Computed values

1. NaAlPb2O6 [R3], neutral Al-on-Pb antisite (site 2 of 2), 40-atom cell, from the pure elements: HSE06 (remark: doubtful: it includes the strain energy of another functional's geometry) formation energy E_f -2.55 eV
2. ScCu₄P₂ [P4₂/mnm, No. 136], neutral scandium-on-copper antisite, supercell size: 28 atoms, reference: pure elements: GAM (remark: doubtful: it includes the strain energy of another functional's geometry) formation energy E_f 0.39 eV